DFT results

DFT-r2SCAN predicts that an O atom (bonded to 1 In and 3 Zn at 1.88 to 2.15 Å) in indium zinc oxide (amorphous, 1 In per 5 Zn) (defect-free, melt-quenched sample 4) (remark: such values missed their lab check; a learned potential made the glass; the sign means little, as η is near 1) has a quadrupole coupling C_Q of ¹⁷O of -1.96 MHz and a field-gradient asymmetry η of 0.99.
r2SCAN ΔSCF gives the Zr–La complex (Zr_Hf–La_Hf) in monoclinic hafnium dioxide (charge -1, atom: O with 1 Zr at 1.97 Å, 1 Hf at 2.07 Å and 1 La at 2.26 Å, 2.0 Å from the defect) (remark: such values missed their lab check) a core-level O 1s binding-energy shift (relative to the same site in the perfect crystal) of -0.59 eV, a core-level O 1s binding-energy shift (relative to the mean over O's sites in the perfect crystal) of -0.83 eV, an initial-state part of the O 1s shift (relative to the same site in the perfect crystal) of -0.52 eV and a final-state (screening) part of the O 1s shift (relative to the same site in the perfect crystal) of -0.07 eV.
r2SCAN+rVV10 predicts that Hf₀.₅Zr₀.₅O₂ (polar orthorhombic Pca2₁) doped with Y on 12.5% of the cation sublattice and charge-balanced by vacancies on 3.12% of O sites (epitaxially strained to the (111) plane of the polar phase at 0% biaxial strain, in its own lowest-energy orientation, single Hf₁₄Zr₁₄Y₄O₆₂ SQS) (remark: not checked against measurements) has an energy relative to the polar Pca21 film of 0.0 meV per formula unit.
optB88-vdW//rev-vdW-DF2 gives the reaction SiH3Cl* → SiH2Cl* + H* on Si-terminated tetragonal WSi2(112) precovered with 4.8 CH3 per nm² (1.24 nm² cell) (remark: not checked against measurements; the surface itself rearranges; the layer rearranges into a higher form than its reference, and a lower one may exist) a reaction energy (each species adsorbed separately) of -0.18 eV.
DFT-HSE06 gives the H–As complex (Hᵢ–As_Ga) in zinc-blende gallium(III) arsenide (total magnetization (μB): 0 for q = +1, 1 for q = 0, metastable minimum for q = +1) (remark: one charge is never the lowest (negative U); such barriers missed their lab check, and real ones can be far lower) a classical capture barrier from the configuration-coordinate curves (electron capture at charge +1) of 0.58 eV, a Marcus capture barrier (electron capture at charge +1) of 0.64 eV, a classical capture barrier from the configuration-coordinate curves (hole capture at charge 0) of 0.73 eV and a Marcus capture barrier (hole capture at charge 0) of 0.54 eV.
TASK on r2SCAN geometries gives GaN in the P63mc structure containing 6.1×10²⁰ hafnium impurities per cubic centimeter on 1.39% of the gallium lattice positions (regularly spaced neutral dopants, constrained to the pristine r2SCAN cell, no SO coupling) (remark: not checked against measurements) a shift of the valence band edge on doping (aligned at the host's cores) of -0.048 eV, a spectral weight kept by the valence band edge of 97 %, a share of the valence band edge on Hf of 0.2 %, a shift of the conduction band edge on doping (aligned at the host's cores) of -0.022 eV, a spectral weight kept by the conduction band edge of 99 % and a share of the conduction band edge on Hf of 0.3 %.
optB88-vdW//rev-vdW-DF2 predicts that COOH adsorbed on Rh(211) precovered with 1.7 hfac per nm² (1.78 nm² cell, hfac: hexafluoroacetylacetonate) (remark: the same calculation in rev-vdW-DF2 missed its lab check on clean surfaces; the layer has a lower arrangement that the search missed; the search may have missed a lower arrangement of the layer; the clean surface's cell may differ in width) has a change in adsorption energy from the clean surface (positive if weaker) of -0.28 eV.
r2SCAN+rVV10 gives C on Se's site beside C on Se's site in the same plane in free-standing monolayer 2H-WSe2 (remark: not checked against measurements) a formation energy when neutral (from graphite and solid Se) of 6.18 eV.
r2SCAN+rVV10 predicts that the band of the skeletal bend at CH bonded to two C and Ru (the lower in wavenumber of 2 such; 3 modes per cell) at the reacting site after the step Ru(EtCp)2 → C14H17Ru* + H* (Ru(EtCp)2 dissociates at a C-H bond of an ethyl's CH3) on bare Ir(111) (1.0 nm² cell) (remark: not checked against measurements; the product may have lower forms) has an infrared intensity (per cell, field normal to the surface) of 8.0 km/mol.
optB86b-vdW on r2SCAN geometries predicts that Mn on a lattice site (Mn_Os) in Os (osmium) (P6₃/mmc, No. 194) (remark: not checked against measurements) has a solution energy (against bulk Mn) of -0.17 eV.
HSE06 ΔSCF on r2SCAN+rVV10 geometries gives a C atom (bonded to H and 2 N) of intact adsorbed imidazole on hydroxyl-covered monoclinic ZrO₂(1̄11) with a bridging OH density of 4.5 × 10¹⁴ cm⁻² (adsorbate coverage of 0.75 per nm²) (remark: its lab check passed, but had no case like this) a core-level C 1s binding energy (from the vacuum level of the adsorbate-free surface, calibrated to one measured line) of 291.67 eV.
optB88-vdW on rev-vdW-DF2 geometries predicts that an ordered monolayer of the phosphonic acid C6H7O3P (R-PO(OH)2 → RPO3H* + ½ H2, R = phenyl) on bare (100)-oriented TiC surface (remark: this kind of calculation missed its lab check) has a packing density with the lowest energy per molecule (out of 3.06, 3.57 and 4.29) of 3.57 molecules/nm².
rev-vdW-DF2 predicts that the band of the rock of CH3 bonded to Si (mixed with the antisymmetric Si-C stretch of CH3 bonded to Si; the 2nd highest in wavenumber of 3 such; 2 modes per cell) at the reacting site after the step Si-H* + SiMe3(NMe2) → Si-SiMe3* + HNMe2 on 4H-SiC(0001), with one H on each top Si atom (1.0 nm² cell) (remark: the product may have lower forms) has a harmonic wavenumber (intensity-weighted mean) of 746 cm-1.
HSE06-D3(BJ) on r2SCAN+rVV10 geometries gives a single CO₂ molecule on freestanding single-layer h-BN with a 13-atom pore of the three rings around one B, its 9 edge atoms each terminated by one H (remark: r2SCAN+rVV10 missed its lab check on the few such cases measured; partly strain, at r2SCAN+rVV10's lattice constant) a barrier to pass through the sheet from its physisorption well of 0.109 eV.
B3LYP-D4/C-PCM gives the second intermediate of Si-O bond breaking in the aqueous etching of SiO₂ by H₃PO₄ (modeled with the Si(OSiH₃)F₂-OSiH₃ cluster) (6 further explicit waters, etchant at 1 mol/L, associative path; at this point: adduct) a Si-O distance (bond to the leaving group) of 1.961 Å.
PBEsol on rescaled r2SCAN geometries gives a self-supporting film (orientation (0001), thickness 1.28 nm) of WC (tungsten monocarbide) (P6̄m2, No. 187) (thickness 9 atomic layers, two W-terminated surfaces, plus an ordered top-side O adlayer, areal density 6.8 at./nm²) a density of states at the Fermi level (per atom of the conductor) of 0.181 states/(eV atom).